{"compound": "KCuPd2F8", "space_group": "No. 2", "method": "r2SCAN shifted to the HSE06 gap", "direct absorption onset at α = 10 μm⁻¹ [eV]": 1.96, "ideal solar cell efficiency for a 0.5 μm thick absorber with direct absorption only [%]": 18.8}
{"compound": "K2CeUO6", "space_group": "No. 225", "method": "r2SCAN shifted to the HSE06 gap with spin–orbit coupling", "direct absorption onset at α = 10 μm⁻¹ [eV]": 4.07, "α_dir(589 nm) [per μm]": 0.00, "ideal solar cell efficiency for a 0.5 μm thick absorber with direct absorption only [%]": 0.6}
{"compound": "Fr2Cu2F7", "space_group": "No. 12", "method": "r2SCAN shifted to the HSE06 gap", "direct absorption onset at α = 10 μm⁻¹ [eV]": 1.08, "ideal solar cell efficiency for a 0.5 μm thick absorber with direct absorption only [%]": 28.2}
{"compound": "K2LaIO6", "space_group": "Fm-3m", "method": "r2SCAN shifted to the HSE06 gap", "direct absorption onset at α = 10 μm⁻¹ [eV]": 5.88, "α_dir(589 nm) [per μm]": 0.00, "ideal solar cell efficiency for a 0.5 μm thick absorber with direct absorption only [%]": 0.0}